An ordered monolayer of the sulfonic acid C12H26O3S (R-SO3H → RSO3* + ½ H2, R = dodecyl) on clean Cu(111) (1-molecule cell, 3.64 molecules/nm²) was studied in BEEF-vdW on rev-vdW-DF2 geometries (remark: not checked against measurements), where its energy of reaction per attached molecule starting from the unfunctionalised substrate and the gas (negative if downhill) equals -1.22 eV and its substrate workfunction (WF) before SAM deposition equals 4.99 eV.